{"compound": "amorphous Ga-Zn oxide (Ga:Zn = 1:1)", "system": "O atom (neighbours Ga at 1.88 Å (which has 5 O), Ga at 1.89 Å (4 O), Zn at 1.95 Å (5 O), Zn at 2.47 Å (5 O)), defect-free, quenched sample 7", "method": "LAK ΔSCF on r²SCAN geometries", "remark": "not checked against measurements; a learned potential made the glass", "O 1s core-level shift (CLS) from the mean O binding energy in the pristine film [eV]": -0.41}
{"compound": "non-crystalline GeS2", "system": "reaction Ge-S + H2 → Ge-H + H-S of one molecule with one Ge-S bond, at one 2.26 Å bond picked as typical, with the attacked Ge bonded to 4 S, and the leaving S to 2 Ge at an angle of 83° to the bond", "method": "transition-state theory on r²SCAN+rVV10", "remark": "not checked against measurements; a learned potential made the glass; no tunnelling or back reaction", "log₁₀(k0/s⁻¹) at 25 °C, with the zero-point term absorbed into the prefactor k0": 10.5, "base-10 logarithm of the unimolecular rate constant in s⁻¹ for reaction of the pre-reactive complex at 400 °C": -5.0, "decadic logarithm of the rate in s⁻¹, normalised per bond, with the dissolved molecules in equilibrium with 1 bar of gas at 400 °C": -8.3, "log₁₀(k0/s⁻¹) at 400 °C, with the zero-point term absorbed into the prefactor k0": 10.4, "base-10 logarithm of the unimolecular rate constant in s⁻¹ for reaction of the pre-reactive complex at 900 °C": 1.4, "decadic logarithm of the rate in s⁻¹, normalised per bond, with the dissolved molecules in equilibrium with 1 bar of gas at 900 °C": -1.6}
{"compound": "splitting of YCl2(H2O)-OY(OH)2(H2O) (Y2O3 model cluster) at the Y–O bond by H2O2 (its O–O bond remaining unbroken) under aqueous conditions", "system": "3 further explicit waters, etchant at 1 mol/L, a path on which the metal first binds the new group", "method": "ωB97M-V/SMD//B3LYP-D4", "remark": "this method missed its lab check; a structure keeps a stray imaginary mode; includes the metal's uptake of water; the metal may hold too few waters; forms with a further bridge, which can be much lower, were left out", "electronic energy of INT1 (scissile bond intact, new group other than water bound to the metal) relative to the isolated reactants [kJ mol⁻¹]": -164.0}
{"compound": "amorphous In-Zn mixed oxide with a molar In-to-Zn ratio of 1:5", "system": "O atom (bonded to 1 In and 3 Zn; 3.30 Å from the defect) at interstitial H (charge -1; as H on metal; nearest metals In at 1.8 Å, Zn at 2.7 Å, In at 2.8 Å, Zn at 2.9 Å and Zn at 2.9 Å)", "method": "HSE06 on r²SCAN geometries", "remark": "such values missed their lab check; a learned potential made the glass; usually not the lowest form at this charge; includes a lasting rearrangement of the glass", "nuclear quadrupole coupling constant C_Q of ¹⁷O [MHz]": -1.78}
{"compound": "α-AlF3(01-12) at its fivefold site", "system": "ligand transfer F* + NbCl5 → Cl* + NbFCl4, which hands Cl to a top Al atom (originally bonded to 5 F), 1.92 nm² cell", "method": "rev-vdW-DF2//r²SCAN+rVV10", "remark": "not checked against measurements", "adsorption energy before reaction (negative if bound) [eV]": -1.42}
{"compound": "a shorted capacitor of wurtzite Zn0.67Mg0.33O (0001) between Pd(111) electrodes", "system": "8 cation planes thick, ordered alloy with zigzag chains of the rarer cation, fcc Pd strained to fit the film, abrupt single-domain model", "method": "r²SCAN+rVV10", "remark": "not checked against measurements; sensitive to spin", "out-of-plane electric field in the film (negative when opposite to the polarization) [MV/cm]": 0.8}
{"compound": "the reactant complex of the gas-phase insertion MoH2(EtCp)2 + SiF2 → MoH(SiHF2)(EtCp)2", "system": "singlet", "method": "PW6B95-D3(BJ)//ωB97X-D3(BJ)", "remark": "not checked against measurements", "enthalpy relative to the separated reactants at 298 K [kJ mol⁻¹]": -63.7}
{"compound": "amorphous organosilicate dielectric (SiCOH) averaging 0.33 methyl groups per silicon atom (simulated as Si30C10O55H30)", "system": "reaction Si-O + HBr → Si-Br + H-O of one molecule with one Si-O bond, at one 1.62 Å bond picked for a low transition state, with the attacked Si bonded to 4 O, and the leaving O to 2 Si at an angle of 122° to the bond", "method": "transition-state theory on r²SCAN+rVV10", "remark": "not checked against measurements; the glass is a bond-switching model; rough, as the saddle's unstable mode wasn't resolved; the attacked bond doesn't fully break; no tunnelling or back reaction", "log₁₀(k0/s⁻¹) at 25 °C, with the zero-point term absorbed into the prefactor k0": 11.3, "base-10 logarithm of the unimolecular rate constant in s⁻¹ for reaction of the pre-reactive complex at 400 °C": 3.2, "decadic logarithm of the rate in s⁻¹, normalised per bond, with the dissolved molecules in equilibrium with 1 bar of gas at 400 °C": -0.6, "log₁₀(k0/s⁻¹) at 400 °C, with the zero-point term absorbed into the prefactor k0": 11.4, "base-10 logarithm of the unimolecular rate constant in s⁻¹ for reaction of the pre-reactive complex at 900 °C": 6.7, "decadic logarithm of the rate in s⁻¹, normalised per bond, with the dissolved molecules in equilibrium with 1 bar of gas at 900 °C": 1.9}